{"compound": "the gas-phase dissociative ionization e⁻ + CH2SiH3 → SiH2CH2⁺ + H + 2 e⁻", "system": "parent molecule: silylmethyl radical", "method": "B2GP-PLYP-D3(BJ)//ωB97X-D3(BJ)", "remark": "not checked against measurements", "thermodynamic threshold (T = 0 K) [eV]": 10.95}
{"compound": "α-GaN", "system": "Co dopant on a Ga site, charge 0, spin 2, about Cs symmetry, nucleus: Ga with 4 N at 1.94 to 1.95 Å, 3.18 Å from the atom with the most spin, mean of 2 alike, the higher in isotropic coupling's size of 2 such", "method": "PBEsol on HSE06 geometries", "remark": "not a gapped ground state in this method; the isotropic part lacks core polarization", "Fermi contact term for ⁶⁹Ga [MHz]": 6.26, "⁶⁹Ga anisotropic hyperfine parameter b (A∥ = a + 2b) [MHz]": 1.32}
{"compound": "wurtzite AlN with 16.7% Sc on the cation sublattice", "system": "(0001)-oriented film at +2% biaxial strain, single Al40Sc8N48 special quasirandom structure", "method": "r²SCAN+rVV10", "average Z*_Born(Al) for directions perpendicular to c [e]": 2.59, "average Born effective charge of Al along the c axis [e]": 2.76, "average Z*_Born(Sc) for directions perpendicular to c [e]": 2.94, "average Born effective charge of Sc along the c axis [e]": 3.31, "average Z*_Born(N) for directions perpendicular to c [e]": -2.65, "average Born effective charge of N along the c axis [e]": -2.85}
{"compound": "gaseous isopropoxodimethylindium (InMe2(OiPr))", "system": "In atom (bonded to O and 2 C), molecule in vacuo", "method": "HSE06 ΔSCF on r²SCAN+rVV10 geometries", "remark": "its lab check passed, but lacked some of these elements; its calibration, in a metal, may not carry over", "E_B(In 3d5/2) (E_vac = 0, calibrated to one experimental line) [eV]": 450.75}
{"compound": "CCHCHCHCCH2CH2CO* + O* → CCHCHCHCCHCH2CO* + OH* on Rh(111)", "method": "optB88-vdW//rev-vdW-DF2", "remark": "not checked against measurements", "energy of reaction with all species adsorbed separately [eV]": 0.27}
{"compound": "H interstitial near the interface of coherent Si0.5Ge0.5 on Si(001)", "system": "7.4 Å from interface 1 on the Si0.5Ge0.5 side, q = +1: bonded to 1 Ge and 1 Si, q = -1: bonded to 1 Si", "method": "DFT-r2SCAN", "remark": "one site in one model; a metastable level in HSE06; the same calculation in HSE06 missed its lab check", "(+1/0) charge transition level above the VBM of Si0.5Ge0.5 [eV]": 0.25}
{"compound": "unsupported (011) nanosheet comprising 10 cationic layers of orthorhombic Pca21-Hf0.5Zr0.5O2", "system": "polarization along the c axis, alternating Hf/Zr layers, bare surfaces", "method": "LDA on r²SCAN+rVV10 geometries", "remark": "not checked against measurements; it may have no barrier to the lower form; only metastable", "vacuum level difference between the polar faces (positive minus negative) [eV]": -2.22}
{"compound": "gaseous Fe(NO)2", "system": "name: dinitrosyliron", "method": "ωB97X-D3(BJ)", "zero-point energy [eV]": 0.362, "lowest harmonic vibrational frequency [cm-1]": 58, "largest harmonic wavenumber [cm-1]": 1885}
{"compound": "oxidation of the Si-Si bond in the SiGe cluster model Si(GeH3)2(OH)-SiH3 by aqueous H2O2", "system": "extra explicit H2O: 3, etchant: 1 mol/L, reaction type: multistep oxidation", "method": "ωB97M-V/C-PCM//B3LYP-D4", "remark": "this method missed its lab check", "effective activation Gibbs energy at 25 °C (maximum rise above the lowest preceding minimum, reactants included) [kJ mol⁻¹]": 113.7, "lg(k/s⁻¹) per bond from Eyring theory at 25 °C and c(etchant) = 1 mol/L": -7.1}
{"compound": "dried amorphous SiO2 surface with strained, exposed Si and a free OH density of 1.4 nm⁻²", "system": "C atom (in C4H10N; bonded to 2 H, N and C; one of 2 alike) of reacted SiH2(NEt2)2 (split into C4H12NSi (on O) and C4H10N (on Si)), θ = 0.69 nm⁻²", "method": "r²SCAN ΔSCF on r²SCAN+rVV10 geometries", "remark": "not checked against measurements; one small patch, and a learned potential made the glass; the surface is metastable, as it has a lower form; other products may be lower", "core-level C 1s binding-energy shift (relative to C bonded to 2 H, N and C in gaseous SiH2(NEt2)2) [eV]": 0.02, "initial-state part of the C 1s shift (relative to C bonded to 2 H, N and C in gaseous SiH2(NEt2)2) [eV]": 0.66, "final-state (screening) part of the C 1s shift (relative to C bonded to 2 H, N and C in gaseous SiH2(NEt2)2) [eV]": -0.64}
{"compound": "bare TiN(100)", "system": "ordered monolayer of the alkyne C6H10 (R-C≡CH → RCC* + ½ H2, R = butyl), 3.2 molecules per nm², 2 per cell", "method": "optB88-vdW on rev-vdW-DF2 geometries", "remark": "not checked against measurements; noisy by about 0.05 eV", "bare-substrate work function [eV]": 3.19}
{"compound": "C2H5(ads) → CH3CH(ads) + H(ads) on Al3Sc(111) with mixed Al/Sc termination", "method": "optB88-vdW//rev-vdW-DF2", "remark": "not checked against measurements", "energy of reaction with all species adsorbed separately [eV]": -0.37}
{"compound": "F_O in low-density a-InGaZnO4 (4.75 g/cm³)", "system": "parent site O, CN = 3: Ga 1.80 Å, Zn 1.91 Å, Zn 2.10 Å, Fermi level: CBM, references: ½F2, ½O2", "method": "HISS", "remark": "a learned potential made the glass; not checked against measurements; one site in one model", "defect formation energy E^f[X^q] for q = +1 [eV]": -0.30, "defect formation energy E^f[X^q] for q = -1 [eV]": 0.26}
{"compound": "organosilicate glass (SiCOH) with one methyl group to each Si (modelled as Si22C22O33H66)", "system": "one H2O molecule, at one cell's lowest site, centred 2.29 Å from the nearest atom of the undisturbed glass, closest contact H to O 2.09 Å", "method": "PBE0-D3(BJ) on r²SCAN+rVV10 geometries", "remark": "not checked against measurements; the glass is a bond-switching model", "incorporation energy relative to the isolated gas species (negative if bound) [eV]": -0.41}
{"compound": "amorphous In-Ga-Zn-O (In:Ga:Zn = 1:2:1)", "system": "O atom (neighbours Ga at 1.94 Å (which has 5 O), Zn at 2.05 Å (4 O), Zn at 2.15 Å (4 O), In at 2.34 Å (6 O); 2.47 Å from the defect) at interstitial H (charge 0; as H on metal; nearest metals Zn at 1.7 Å, Ga at 2.5 Å, Ga at 2.8 Å, Ga at 2.9 Å and In at 2.9 Å)", "method": "HSE06 on r²SCAN geometries", "remark": "a learned potential made the glass; this form is never the stable one in HSE06", "isotropic ¹⁷O hyperfine constant a_iso [MHz]": -28.2, "smallest-magnitude principal value of the ¹⁷O hyperfine tensor [MHz]": -9.4, "intermediate-magnitude principal value of the ¹⁷O hyperfine tensor [MHz]": -9.6, "largest-magnitude principal component of the oxygen-17 hyperfine interaction [MHz]": -65.6}
{"compound": "amorphous Al2O3 with 7.2×10¹⁴ OH/cm²", "system": "MoO2Cl2 adsorbed on a full inhibitor layer of tris(dimethylamino)(methyl)silane (bound by SiMe(NMe2)3 + H* → SiC5H15N2* + C2H7N; 1.8 per nm²), lateral cell area: 1.11 nm²", "method": "transition-state theory on optB88-vdW//r²SCAN+rVV10", "remark": "not checked against measurements; one patch of a glass that a learned potential made; the slab has a lower form; with estimated vibrations", "activation energy of non-dissociative desorption at 400 °C (Arrhenius) [eV]": 1.24, "log10(k_des/s⁻¹) for molecular desorption at 250 °C": 6.1, "log10(k_des/s⁻¹) for molecular desorption at 400 °C": 8.8, "log10(k_des/s⁻¹) for molecular desorption at 550 °C": 10.4}
{"compound": "Mo monomer on Ru(0001) with a quarter of the first-layer atoms replaced by Au", "method": "RPBE", "remark": "not checked against measurements; the added element's arrangement is assumed", "surface migration energy by the hopping mechanism, easiest direction [eV]": 1.781, "exchange diffusion barrier with a surface atom [eV]": 1.759}
{"compound": "non-crystalline SiBCN with 8 atom % H (represented by Si28B24N54C8H10)", "system": "reaction B-N + H2 → B-H + H-N of one molecule with one B-N bond, cleaving one typical 1.46 Å bond, attacked B center with 2 N and 1 C ligands, leaving N linked to 2 B and 1 Si, angles to the bond at the leaving atom 113° and 137°", "method": "r²SCAN+rVV10", "remark": "the glass is a bond-switching model; this glass's gap and easiest reactions may be those of defects", "zero-point correction ΔE_ZPE for the intact molecule adjacent to the bond before reaction (vs. isolated molecule and pristine glass) [eV]": 0.05, "ΔZPE of reaction (vs. free molecule + bare glass) [eV]": 0.30}
{"compound": "electron-impact cracking of C2HF5 gas to CF3⁺ + CHF2 + 2e⁻", "system": "parent molecule: pentafluoroethane", "method": "ωB97M-V//ωB97X-D3(BJ)", "thermodynamic threshold (T = 0 K) [eV]": 13.04}
{"compound": "[Cr(H2O)6]3+ + C5H7O2- = [Cr(C5H7O2)(H2O)4]2+ + 2 H2O (aqueous)", "system": "ligand, in any protonation state: acetylacetonate", "method": "PBE0-D3(BJ)/SMD//B3LYP-D4 with no outer waters", "remark": "the same calculation in ωB97M-V/SMD missed its lab check; the method's mean absolute error on like measurements is 8.8 log units", "binding constant expressed as log10 K at 25 °C": 27.9}
{"compound": "amorphous In-Ga-Zn oxide (In:Ga:Zn = 2:3:1)", "system": "O atom (bonded to 2 Ga and 1 Zn; 3.14 Å from the defect) at interstitial H (charge +1; as a hydroxyl; nearest metals Ga at 2.4 Å, Ga at 2.7 Å, In at 2.7 Å, Zn at 2.8 Å and Ga at 2.9 Å)", "method": "HSE06 on r²SCAN geometries", "remark": "such values missed their lab check; a learned potential made the glass", "nuclear quadrupole coupling constant C_Q of ¹⁷O [MHz]": 5.85}
{"compound": "wurtzite BeO", "space_group": "P63mc, No. 186", "system": "Sb dopant on a Be site", "method": "r²SCAN with HSE06 band edges", "remark": "an unsure finite-size correction; the host's gap may be too narrow", "(3+/2+) level relative to the valence band maximum [eV]": 2.83, "(3+/2+) level's depth below the conduction band minimum [eV]": 6.73, "(2+/+) level relative to the valence band maximum [eV]": 3.16, "(2+/+) level's depth below the conduction band minimum [eV]": 6.40, "(2−/3−) level relative to the valence band maximum [eV]": 7.91, "(2−/3−) level's depth below the conduction band minimum [eV]": 1.66}
{"compound": "WSi2", "space_group": "I4/mmm", "system": "cleavage on the (112) plane, C11b structure, cut between atomic planes 0.67 Å apart, with Si outermost on both sides", "method": "DFT-r2SCAN", "cohesive stress at a rigid separation of 0.15 Å [GPa]": 22.3, "cohesive stress at a rigid separation of 0.3 Å [GPa]": 35.5, "cohesive stress at a rigid separation of 0.45 Å [GPa]": 42.6, "cohesive stress at a rigid separation of 0.6 Å [GPa]": 45.4, "cohesive stress at a rigid separation of 0.67 Å [GPa]": 45.6, "cohesive stress at a rigid separation of 0.8 Å [GPa]": 44.5}
{"compound": "amorphous GaZnO_x (Ga/Zn = 2/1)", "system": "O atom (neighbours Ga at 1.84 Å (which has 4 O), Ga at 1.85 Å (3 O), Zn at 1.97 Å (4 O); 2.59 Å from the defect) at an O vacancy (charge +1; the missing O was bonded to 2 Ga and 1 Zn; nearest metals Ga at 1.8 Å, Zn at 2.4 Å, Ga at 3.0 Å, Ga at 3.1 Å and Ga at 3.2 Å)", "method": "LAK on r²SCAN geometries", "remark": "a learned potential made the glass; this form is never the stable one in HSE06", "local s spin magnetization inside the PAW sphere [electrons]": 0.007, "p contribution to the atom's net spin in its projector augmented-wave (PAW) sphere [electrons]": 0.063}
{"compound": "reaction H2* → 2 H* on Al-terminated RuAl(100) precovered with 14.9 F per nm²", "system": "simulation cell of 1.07 nm² in the surface plane", "method": "rev-vdW-DF2", "remark": "this method missed its lab check on clean surfaces' barriers; the surface itself rearranges", "forward activation barrier from the adsorbed reactant [eV]": 1.59, "reverse activation barrier from the separately adsorbed products [eV]": 2.34, "apparent activation energy relative to the gas-phase reactant [eV]": 1.54, "change in apparent activation energy relative to the clean surface, both measured from the gas phase [eV]": 0.73}
{"compound": "amorphous InZnO_x (In/Zn = 5/1)", "system": "In atom (neighbours O at 2.10, 2.12, 2.19, 2.19 and 2.29 Å; nearest metal Zn at 3.01 Å; 3.67 Å from the defect) at an O vacancy (charge +1; the missing O was bonded to 4 In; nearest metals In at 1.9 Å, In at 2.1 Å, In at 2.4 Å, In at 2.9 Å and In at 3.7 Å)", "method": "DFT-r2SCAN", "remark": "not checked against measurements; a learned potential made the glass; it may ionize in a larger cell; this method's Ga and In couplings were 30 to 70% too small in two measured radicals; the isotropic part lacks core polarization; this form is never the stable one in HSE06", "isotropic part of the ¹¹⁵In hyperfine tensor [MHz]": 72.0, "principal ¹¹⁵In hyperfine coupling constant of least magnitude [MHz]": 71.3, "middle eigenvalue of the In-115 hyperfine matrix (ordered by magnitude) [MHz]": 71.5, "¹¹⁵In hyperfine coupling tensor principal component (largest in magnitude) [MHz]": 73.2}
{"compound": "a-SiC:H with 42 at.% H (modeled as Si40C44H60)", "system": "reaction Si-H + H2 → Si-H + H2 of one molecule with one Si-H bond, one typical site, r(Si–H) = 1.5 Å, CN of attacked Si = 1 H + 3 C, CN of leaving H = 1 Si", "method": "r²SCAN+rVV10", "remark": "barely checked against measurements; the glass is a bond-switching model; other bonds change too; probably about 0.2 eV too low, to judge by coupled cluster on molecules", "E(TS) − E(free molecule) − E(empty glass) [eV]": 2.57, "E_a (from the molecule's lowest state next to the bond) [eV]": 2.10}
{"compound": "the reaction TaCl5(g) + 4/3 (CH3)2NNH2(g) → TaN(s) + CH3NCH2(g) + 2/3 HCN(g) + 5 HCl(g)", "method": "RPBE//rev-vdW-DF2", "remark": "this method missed its lab check, putting depositions too far uphill", "E_elec(products) − E_elec(reactants) [eV]": 2.81, "reaction free energy at 200 °C with each gas at 1 bar [eV]": -0.64, "reaction free energy at 300 °C with each gas at 1 bar [eV]": -1.23, "reaction free energy at 400 °C with each gas at 1 bar [eV]": -1.82}
{"compound": "fluorinated monoclinic ZrO2(-111), with 18.0 F per nm²", "system": "etch step *ZrF5 + HF(g) → *ZrF5-F + H (on 1 O) (HF splitting its H-F bond), periodic slab with a lateral area of 1.33 nm²", "method": "r²SCAN+rVV10", "remark": "the surface is metastable, as it has a lower form; charges from the smooth valence density", "AIM atomic charge of the reacting O at the TS geometry [e]": -1.36, "AIM atomic charge of the reacting Zr at the TS geometry [e]": 2.81, "AIM atomic charge of the reacting F at the TS geometry [e]": -0.67, "AIM atomic charge of the reacting H at the TS geometry [e]": 0.71}
{"compound": "amorphous In-Ga-Zn oxide (In:Ga:Zn = 2:1:1)", "system": "O atom (bonded to 1 In, 1 Ga and 1 Zn; to 2 In and 1 Zn without the defect; 2.48 Å from the defect) at an O vacancy holding one H (charge -1; as H on metal; the missing O was bonded to 1 In and 2 Ga; nearest metals Ga at 1.8 Å, In at 2.1 Å, Ga at 2.7 Å, In at 3.2 Å and Zn at 3.3 Å)", "method": "DFT-r2SCAN", "remark": "not checked against measurements; a learned potential made the glass; it may ionize in a larger cell; metals trap two of the electrons, and in HSE06 such forms are almost never as stable as charge +1; includes a lasting rearrangement of the glass; without the cell's charged background, about 0.2 eV higher per unit of positive charge; with the core hole its sign may differ", "initial-state O 1s core-level shift (CLS) from the mean O binding energy in the defect-free film [eV]": 0.47, "change in the atom's initial-state O 1s binding energy on introducing the defect [eV]": 0.51}
{"compound": "P-doped amorphous SiO2 (PSG) with eight Si atoms for every P atom (simulation cell Si32P4O74)", "system": "reaction P-O + H2 → P-H + H-O of one molecule with one P-O bond, at a single typical bond 1.57 Å long, where the attacked phosphorus has 4 P–O bonds and the leaving oxygen has 1 O–P and 1 O–Si bonds 153° apart", "method": "transition-state theory on r²SCAN+rVV10", "remark": "not checked against measurements; the glass is a bond-switching model; the highest of 2 saddles; the H passes by way of another atom; a higher saddle may lie on the way; no tunnelling or back reaction", "log10 of the pre-exponential factor in s⁻¹ at 25 °C, including the zero-point contribution": 10.4, "log10 of the rate constant in s⁻¹ from the pre-reaction complex at 400 °C": -8.1, "log₁₀ of the pseudo-first-order rate constant per bond in s⁻¹, in equilibrium with gas at 1 bar and 400 °C": -11.6, "log10 of the pre-exponential factor in s⁻¹ at 400 °C, including the zero-point contribution": 10.4, "log10 of the rate constant in s⁻¹ from the pre-reaction complex at 900 °C": -0.3, "log₁₀ of the pseudo-first-order rate constant per bond in s⁻¹, in equilibrium with gas at 1 bar and 900 °C": -3.9}
{"compound": "layered hexagonal (held flat) Al0.67Sc0.33N with O on 6.25% of the anion sites and compensating vacancies on 2.08% of the cation sites", "system": "stress-free, one quasi-random Al31Sc16N45O3 cell", "method": "DFT-PBEsol", "remark": "not checked against measurements", "cell length a [Å]": 3.432, "c [Å]": 4.270}